rhombohedral Au4InP10 (space group R3m), neutral interstitial nitrogen atom (N_i), 30 atoms/cell | PBEsol | density of states within about 0.4 eV of the Fermi level 0.232 states/eV per atom
Ti2V3C4 (space group C2/m) | LDA | density of states within about 0.4 eV of the Fermi level 0.427 states/eV per atom
tetragonal Fe2MnNi5Pd4 (space group P4mm) | PBEsol | density of states within about 0.4 eV of the Fermi level 0.849 states/eV per atom | spin polarisation near the Fermi level -37.11 % | largest spin moment on one atom 3.490 μB
HfTaNbN3 (space group P3m1) | rev-vdW-DF2 | density of states within about 0.4 eV of the Fermi level 0.272 states/eV per atom
monoclinic InIrO4 (space group P2_1/c), neutral interstitial lithium atom (Li_i), 24 atoms/cell | PBEsol | density of states within about 0.4 eV of the Fermi level 0.470 states/eV per atom
tetragonal Al2CaPtZn (space group I4mm), neutral interstitial oxygen atom (O_i), 25 atoms/cell | r2SCAN | density of states within about 0.4 eV of the Fermi level 0.407 states/eV per atom
TiO (space group P-62m), Ce substituting for Ti (6-fold site), 5.56% Ce | PBEsol (remark: doubtful: the average over energy may be far from the value at the Fermi level itself, and can even change the other way) | density of states within about 0.4 eV of the Fermi level 0.417 states/eV per atom
triclinic Sb2Se4V (space group P-1) | HSE06 | density of states within about 0.4 eV of the Fermi level 0.008 states/eV per atom | largest spin moment on one atom 2.694 μB
tetragonal Cr2VW (space group P4/mmm), hafnium-for-tungsten substitution (Hf_W), 1-in-8 replacement | HSE06 (remark: doubtful: the average over energy may be far from the value at the Fermi level itself, and can even change the other way) | density of states within about 0.4 eV of the Fermi level 0.540 states/eV per atom
tetragonal Ge3NiPt4Sr2 (space group P-4m2) | optB86b-vdW | density of states within about 0.4 eV of the Fermi level 0.721 states/eV per atom
tetragonal GaNi6W (space group P4/mmm), neutral missing gallium atom (VGa), 32 atoms/cell | MS0 | density of states within about 0.4 eV of the Fermi level 0.660 states/eV per atom
tetragonal Ca2MgPd4Sb3 (space group P-4m2), strontium-for-calcium substitution (SrCa), 1-in-8 replacement | PBEsol | density of states within about 0.4 eV of the Fermi level 0.468 states/eV per atom
triclinic Al11Re4 (space group P-1), neutral interstitial carbon atom (C_i), 30 atoms/cell | PBEsol | density of states within about 0.4 eV of the Fermi level 0.290 states/eV per atom
hexagonal BiLaNi (space group P6_3/mmc), indium-for-bismuth substitution (InBi), 1-in-12 replacement | HSE06 | density of states within about 0.4 eV of the Fermi level 0.286 states/eV per atom
tetragonal CoNiZr4 (space group I422), neutral missing zirconium atom (VZr), 24 atoms/cell | r2SCAN+rVV10 | density of states within about 0.4 eV of the Fermi level 1.110 states/eV per atom
monoclinic Ga6N5Sb (space group Pm), neutral missing gallium atom (VGa) (site 3 of 6), 24 atoms/cell | r2SCAN | density of states within about 0.4 eV of the Fermi level 0.107 states/eV per atom
La2Ni3Au4 (space group Fmmm) | PBEsol | density of states within about 0.4 eV of the Fermi level 0.541 states/eV per atom
tetragonal Ir4Mo5Rh (space group P4/mmm), tungsten-for-molybdenum substitution (WMo) (site 2 of 3), 4% W-doped | PBEsol | density of states within about 0.4 eV of the Fermi level 0.610 states/eV per atom
trigonal Co8MoNb3 (space group P3m1), neutral interstitial nitrogen atom (N_i), 36 atoms/cell | r2SCAN | density of states within about 0.4 eV of the Fermi level 1.064 states/eV per atom | spin polarisation near the Fermi level -23.33 % | net spin moment of the cell 42.19 μB | largest spin moment on one atom 1.858 μB
WRu3Ge4 (space group R3) | HSE06 | density of states within about 0.4 eV of the Fermi level 0.414 states/eV per atom
rhombohedral O12VY6 (space group R-3) | PBEsol | density of states within about 0.4 eV of the Fermi level 0.466 states/eV per atom | spin polarisation near the Fermi level -21.70 % | largest spin moment on one atom 0.147 μB
trigonal ordered Hf0.5Ti0.5SeTe (space group P3m1) | vdW-DF3-opt2 | density of states within about 0.4 eV of the Fermi level 0.421 states/eV per atom
cubic HfMo4Sc (space group F-43m), neutral hafnium antisite on the scandium site (HfSc), 24 atoms/cell | r2SCAN | density of states within about 0.4 eV of the Fermi level 0.710 states/eV per atom
hexagonal GaNiV (space group P-6m2) | HSE12s | density of states within about 0.4 eV of the Fermi level 0.626 states/eV per atom
hexagonal C2InSSc4 (space group P-6m2), zinc-for-indium substitution (ZnIn), 1-in-4 replacement | HISS | density of states within about 0.4 eV of the Fermi level 0.172 states/eV per atom
tetragonal AuBaIn2Si (space group I4mm) | PBEsol | density of states within about 0.4 eV of the Fermi level 0.366 states/eV per atom
monoclinic LaMg4Zn8 (space group C2/m), neutral missing zinc atom (VZn) (site 2 of 4), 26 atoms/cell | HSE06 | density of states within about 0.4 eV of the Fermi level 0.284 states/eV per atom
trigonal H3Pu (space group P-3m1) | optB86b-vdW | density of states within about 0.4 eV of the Fermi level 1.051 states/eV per atom | largest spin moment on one atom 4.795 μB
cubic Mg2OSc6 (space group Fm-3m), calcium-for-magnesium substitution (CaMg), 1-in-8 replacement | HSE06 | density of states within about 0.4 eV of the Fermi level 0.759 states/eV per atom
rhombohedral Al2C3Ti5 (space group R-3m), vanadium-for-aluminum substitution, 1-in-8 replacement | PBEsol | density of states within about 0.4 eV of the Fermi level 0.458 states/eV per atom | spin polarisation near the Fermi level 5.40 % | net spin moment of the cell 2.018 μB | largest spin moment on one atom 1.464 μB
A15 SnTa3, cadmium-for-tin substitution (CdSn), 1-in-8 replacement | HSE06 | density of states within about 0.4 eV of the Fermi level 0.796 states/eV per atom
Ba2TiNbO6 (space group Fm-3m), neutral Nb vacancy, 40-atom cell | LDA | density of states within about 0.4 eV of the Fermi level 0.232 states/eV per atom